First-principles data

Task: estimate the r2SCAN result for fcc Cu with Cl at its Σ27 (115)[11̄0] symmetric tilt grain boundary (substituting for Cu, 1.0 solute atoms per nm²) (remark: may depend on the cell's size; the solute changed the boundary's structure).
Answer: smallest distance between an chlorine atom and any copper atom 2.37 angstrom, Cl solute Bader net charge -0.59 e and change in grain boundary normal expansion with respect to the clean boundary 0.34 angstrom